{"formula": "α-cristobalite SiO2(101) with 4.9 single silanols per nm²", "case": "C atom (in a molecule with no bond to the surface; bonded to 3 H and C; one of 6 alike) of intact adsorbed Mo(NtBu)2(NMe2)2, coverage 0.61 per nm²", "xc": "PBEsol ΔSCF on r2SCAN+rVV10 geometries", "remark": "not checked against measurements", "core-level C 1s binding-energy shift (relative to C bonded to 3 H and C in gaseous Mo(NtBu)2(NMe2)2) [eV]": 0.56}
{"formula": "the gas-phase ligand exchange NiH(tmeda)Cl + BH3 → NiH2(tmeda) + BH2Cl", "case": "tmeda: tetramethylethylenediamine", "xc": "r2SCAN-D4//ωB97X-D3(BJ)", "remark": "not checked against measurements; the saddle lies below the separated products; a ground state's spin is unsure", "ΔH‡ (298 K, singlet path, vs. separated reactants) [kJ/mol]": -25.4}
{"formula": "wurtzite AlN", "sg": "P63mc", "case": "S on N's site next to a vacancy of N, charge -1, spin 1/2, about C1 symmetry, nucleus: Al with 4 N at 1.86 to 1.90 Å, 6.07 Å from the atom with the most spin", "xc": "DD-PBE0 on HSE06 geometries", "²⁷Al quadrupolar coupling constant [MHz]": -4.27, "integrated spin magnetization in the atom's Voronoi volume [electrons]": 0.008}
{"formula": "the reaction SiHCl3* → SiCl3* + H* on Ru/Si-terminated CsCl-type RuSi(110) precovered with 12.3 O per nm²", "case": "0.97 nm² cell", "xc": "harmonic transition-state theory on optB88-vdW//rev-vdW-DF2", "remark": "the same calculation in rev-vdW-DF2 missed its lab check on clean surfaces' barriers; the surface itself rearranges; the layer rearranges into a lower form than its reference; the layer has a lower arrangement that the search missed; the barrier may be too high, as the path starts above the reactants' lowest state; counts from the reactant's rearranged layer; the top may be too high, as its layer is in a higher form than the reactant's; the search may have missed a lower arrangement of the layer; may include a further rebuilding of the surface; may be too fast, as any rise to the separated fragments isn't counted", "log10(kf/s⁻¹) at 200 °C": -7.3, "log10(kf/s⁻¹) at 300 °C": -3.9, "log10(kf/s⁻¹) at 400 °C": -1.5}
{"formula": "cubic Al", "sg": "Fm-3m", "case": "I_{i} center, kick-out geometry (lowest energy), I in the Al site with the ejected Al nearby, 13 Al neighbours of I, host Al moved off lattice positions, I2(g) reference", "xc": "DFT (r2SCAN)", "remark": "not checked against measurements; the small cell strains the interstitial, raising its energy", "solution energy without ZPE correction [eV]": 6.55, "solution energy E_sol including zero-point energy [eV]": 6.57}
{"formula": "gallium nitride (GaN)", "case": "nearest-neighbor Li_{i}–Cd_{Ga} pair, charge +1, spin 1/2, about Cs symmetry, nucleus: Cd with 4 N at 2.10 to 2.21 Å and 1 Li at 2.40 Å, part of the defect, 2.19 Å from the atom with the most spin", "xc": "PBEsol on HSE06 geometries", "integrated spin magnetization in the atom's Voronoi volume [electrons]": 0.026}
{"formula": "As dangling bond (backed by one Al, one Ga and one In) with added SH near the interface of Al2O3 on As-terminated In0.5Ga0.5As(001)", "case": "distance from interface 1 1.1 Å, within In0.5Ga0.5As, upper (001) face ending in As and adjoining Al2O3", "xc": "HISS", "remark": "one site in one model; the site was built around H, so may be tight; a lower structure may be missing; the passivant doesn't stay bonded at the defect; the defect moves or rebonds away from this site; not checked against measurements", "passivation reaction energy (negative if exothermic) exchanging atoms with orthorhombic S8 and H2 molecules (Fermi level at mid-gap of In0.5Ga0.5As) [eV]": -0.84, "ΔE_pass for H2S → 1/2 H2 passivation (exothermic < 0), EF at midgap of In0.5Ga0.5As [eV]": -0.34}
{"formula": "hexagonal tantalum boride (TaB2)", "sg": "P6/mmm", "case": "Ti_{i} diffusion", "xc": "optB86b-vdW on r2SCAN geometries", "remark": "not checked against measurements", "barrier to migration parallel to the (001) plane [eV]": 1.70, "migration energy for three-dimensional diffusion [eV]": 1.83, "highest saddle-point energy along the Ti diffusion path relative to bulk Ti [eV]": 10.62, "relative energy of the true interstitial configuration, referenced to the most stable configuration with the atom on a host site [eV]": 0.54, "diffusion barrier between interstitial sites, excluding paths that rest on a host atom's site [eV]": 1.15}
{"formula": "threefold-coordinated C adatom atop a second-layer C, bonded to three Si and carrying a dangling bond, near the SiO2/4H-SiC interface on the polar faces", "case": "0.5 Å into the amorphous SiO2 from interface 1, the Si face, (0001), of 4H-SiC against SiO2, total charge 0, reaction: C• + HF → C-F + H", "xc": "HISS", "remark": "one path at one site in one model; the released atom ends up bonded, not free; an end point may not be fully relaxed; the path dips below its start; not checked against measurements", "energy of the initial state with respect to the neutral dangling bond plus free HF [eV]": -0.16}
{"formula": "the reaction NiCl2* → NiCl* + Cl* on Ni/Si-terminated NiSi(111) precovered with 5.2 CH3 per nm²", "case": "1.16 nm² cell", "xc": "harmonic transition-state theory on r2SCAN+rVV10//rev-vdW-DF2", "remark": "the same calculation in rev-vdW-DF2 missed its lab check on clean surfaces' barriers; the barrier may be too high, as the path starts above the reactants' lowest state; the layer rearranges into a higher form than its reference, and a lower one may exist", "log10 of the reverse rate coefficient in s⁻¹ per surface site at 300 °C, for unit coverages of the reacting species": 4.1, "log10 of the unblocked reaction probability per gas-surface encounter at 300 °C (no blocking by the layer)": 0.0}
{"formula": "monoclinic HfO2", "sg": "P21/c", "case": "Sc on Hf's site next to Si on Hf's site, charge -2, C1 symmetry, local vibrational mode: the highest of 2, mainly a stretch of O-Si", "xc": "PBEsol at r2SCAN's lattice", "remark": "its lab check passed, but had no case like this", "harmonic wavenumber ν̃ [cm-1]": 857}
{"formula": "clean AlAs(110)", "case": "neutral Ga atom on Al's site, 1.36 nm² cell", "xc": "HSE06-D3(BJ)//r2SCAN+rVV10", "remark": "r2SCAN+rVV10 missed its lab check", "surface segregation energy referenced to layer 6, negative if favored [eV]": -0.21, "E_seg (layer 6 → layer 2), negative if favorable [eV]": 0.04, "E_seg (layer 6 → layer 3), negative if favorable [eV]": -0.01, "ΔE_seg (L6 → L4), <0 favourable [eV]": 0.00}
{"formula": "a free-standing (001) film of 6 cation layers cut from monoclinic (P21/c) ZrO2", "case": "2×1 cell, bare, doped with 1 Sn for Zr per 54 Å² cell, dopants in the outermost cation layer", "xc": "r2SCAN on r2SCAN+rVV10 geometries", "remark": "not checked against measurements", "solution energy (taking up rutile SnO2 and giving off monoclinic ZrO2) [eV per Sn]": 0.230, "change in E_vac(dopant side) − E_vac(far side) due to doping [eV]": 0.27}
{"formula": "Cl replacing Sc at the coincidence-site interface joining the (111) face of Al3Sc to the N-terminated (000-1) face of wurtzite AlN", "case": "interfacial solute density of one atom per 1.16 nm², 4:13 surface cells in coincidence at 13.9°, AlN side strained by 3.2% and 3.2%", "xc": "RPBE", "remark": "the same calculation in r2SCAN missed its lab check; an idealized interface, with no sites tried inside the AlN; a lower, rearranged form isn't counted; the conductor would break within itself first; the fracture surfaces are metastable", "Rice-Wang ΔW_sep per solute, solute retained on the cleaved Al3Sc surface (< 0 embrittling) [eV]": -1.44}
{"formula": "a-Ga-Zn-O (cation ratio Ga:Zn = 1:2)", "case": "Ga atom (neighbours O at 1.87, 1.89 and 1.90 Å; nearest metal Zn at 2.77 Å; 1.71 Å from the defect) with the most spin in its sphere at an O vacancy holding one H (charge 0; as H on metal; the missing O was bonded to 2 Ga and 1 Zn; nearest metals Ga at 1.7 Å, Ga at 2.0 Å, Zn at 2.1 Å, Zn at 2.5 Å and Zn at 3.4 Å)", "xc": "LAK on r2SCAN geometries", "remark": "a learned potential made the glass; this form is never the stable one in HSE06", "s-orbital spin population in the atom's PAW sphere [electrons]": 0.113, "p-orbital spin population in the atom's PAW sphere [electrons]": 0.102, "local d spin magnetization in the PAW sphere [electrons]": 0.005}
{"formula": "zinc-blende ZnS", "case": "Vac_{Zn} center, net spin moment: 1 μB for charge -1, 0 μB for charge -2", "xc": "DFT (r2SCAN)", "remark": "one charge is never the lowest (negative U); less sure for a partly filled level; such barriers missed their lab check, and real ones can be far lower", "Marcus activation energy for hole capture by the defect in charge state -2 [eV]": 0.37}
{"formula": "reaction Ni(CH2CHCH2)2* → Ni(CH2CHCH2)* + CH2CHCH2* on Ni-terminated δ-Ni2Si(100) (axes b < a < c) precovered with 2.9 CH2CHCH2 per nm²", "case": "slab area 1.05 × 10⁻¹⁴ cm² per cell", "xc": "harmonic transition-state theory on optB88-vdW//rev-vdW-DF2", "remark": "the same calculation in rev-vdW-DF2 missed its lab check on clean surfaces' barriers; the saddle has no imaginary mode on a rigid slab; may be too fast, as any rise to the separated fragments isn't counted", "log10(kf/s⁻¹) at 200 °C": 2.9, "log10(kf/s⁻¹) at 300 °C": 4.7, "log10(kf/s⁻¹) at 400 °C": 5.9, "log10 of the unblocked reaction probability per gas-surface encounter at 300 °C (no blocking by the layer)": -5.6}
{"formula": "H-covered Si(110) with one adatom bound to each topmost Si", "case": "etch step (*Si)(*SiH)Si(OH)2 + H2O(g) + NH3(g) → (*SiH)Si(OH)3 + *SiH + NH3(g) (H2O breaking the Si-Si back bond, with NH3 as the proton's relay; once the site has reacted with 1 H2O), simulation box with 1.25 nm² in-plane area", "xc": "RPBE//r2SCAN+rVV10", "remark": "r2SCAN+rVV10 missed its lab check on barriers; the saddle covers only part of the step", "activation energy Ea with respect to the adsorbed reactant state [eV]": 0.67, "ΔE‡ measured from the separated reactants [eV]": 0.22, "ΔE‡_rev (adsorbed products → TS) [eV]": 1.40}
{"formula": "Si at the Σ19 (116)[1-10] symmetric tilt grain boundary in bcc W", "case": "substituting for W, 3.23 solute atoms per nm²", "xc": "PBEsol + Landauer transport", "remark": "the same calculation in r2SCAN missed its lab check on pure metals' clean boundaries; the functionals differ widely on the added resistance; may not be converged", "ΔγGB (specific resistance change from the clean GB) [fΩ m²]": 0.16, "resistance–area product (RA) [fΩ m²]": 1.34, "average electron reflection coefficient [%]": 56.2, "ballistic Landauer conductance per unit area [×10¹⁵ S/m²]": 0.4198}
{"formula": "wet-chemical Ge-Si bond oxidation in SiGe (GeH2(OH)-SiH3 cluster) by aqueous H2O2 containing HCl", "case": "nonconcerted oxidation, 3 additional explicit H₂O, 1 M preformed etchant complex", "xc": "PBE0-D3(BJ)/SMD//B3LYP-D4", "remark": "this method missed its lab check; ωB97M-V's barriers for Ge and SiGe are far above those from measured etch rates", "largest free energy barrier at 25 °C measured from the reactants or any preceding minimum [kJ/mol]": 87.5, "log10(k_Eyring/s⁻¹) per bond at 25 °C with 1 mol/L pre-associated etchant": -2.5}
{"formula": "Cu2O", "sg": "Pn-3m", "case": "Na on Cu's site next to a vacancy of Cu, in its lowest form at each charge", "xc": "hybrid DFT (HSE06)", "remark": "not checked against measurements", "E_f(strained) − E_f(unstrained) for q = -1 at EF = E_VBM, hydrostatic ΔV/V0 = -1.5% [meV]": -74, "E_f(strained) − E_f(unstrained) for q = -1 at EF = E_VBM, hydrostatic ΔV/V0 = +1.5% [meV]": 43, "change in defect formation energy at -2% biaxial strain in the (001) plane, most favorable orientation, charge state -1, Fermi level at the VBM [meV]": -170, "change in defect formation energy at +2% biaxial strain in the (001) plane, most favorable orientation, charge state -1, Fermi level at the VBM [meV]": -119, "formation enthalpy change of the defect in charge state -1 with uniaxial loading along [110] to -1% strain, preferred orientation, Fermi energy at the valence-band edge [meV]": -68, "formation enthalpy change of the defect in charge state -1 with uniaxial loading along [110] to +1% strain, preferred orientation, Fermi energy at the valence-band edge [meV]": -26}
{"formula": "gas-phase dissociative electron attachment e⁻ + ScH(iPr)2 → ScH(iPr) + iPr⁻", "xc": "PBE0-D3(BJ)//ωB97X-D3(BJ)", "remark": "not checked against measurements", "thermochemical threshold at 0 K [eV]": 2.99}
{"formula": "magnesium oxide (MgO)", "case": "C_{O} center, net spin moment: 3 μB for charge +1, 2 μB for charge 0", "xc": "hybrid DFT (HSE06)", "ΔQ (+1/0) [amu^½ Å]": 1.40, "largest atom displacement on changing charge state, +1/0 [Å]": 0.09}
{"formula": "monoclinic ZrO2", "sg": "P21/c", "case": "Ti on Zr's site, net spin 0 μB at charge 0 and 1 μB at charge -1", "xc": "HISS", "remark": "such values missed their lab check", "emission FWHM at 0 K for electron capture in charge state 0 [eV]": 0.66}